Computed values

Crystal; Case; Functional; Remark; Mean count of surface attachment bonds [per molecule]; Mean bond length between adsorbate S and surface Ag [Å]
bare Ag(111) substrate; ordered monolayer of the thiol C2H6S (R-SH → RS* + ½ H2, R = ethyl), Γ = 3.97 molecules nm⁻², 2/cell; rev-vdW-DF2; without the metal adatoms that real thiolates bind; 2; 2.52